HfCoNiIn (F-43m), (110) surface, 4.4 Å film
functional: DFT-HSE06
theoretical E_gap: 0.00 eV

Ba₂SrZn (110) surface (P4mm, No. 99), 8.5 Å slab
functional: DFT-r2SCAN
theoretical E_gap: 0.00 eV

In₂Ti₂O₇ (110) surface (C2/m, No. 12), 5.2 Å slab
functional: PBEsol+DMFT
theoretical E_gap: 4.80 eV

Ti₄FeRh (101) surface (P4/mmm, No. 123), 11.4 Å slab
functional: DFT-PBEsol
theoretical E_gap: 0.00 eV

V₂FePt₃ (Cmmm, No. 65)
functional: DFT-r2SCAN
remark: not the ground state
theoretical E_gap: 0.00 eV

Sn2S3Se (P-1)
functional: DFT (LDA)
theoretical E_gap: 0.83 eV

Hf₂Ti₄In₃ (100) surface (C2/m, No. 12), 13.8 Å slab
functional: HSEsol
theoretical E_gap: 0.00 eV

SrAu3Sn3 (Pmmn), (010) surface, 11.2 Å film
functional: DFT-HSE06
theoretical E_gap: 0.00 eV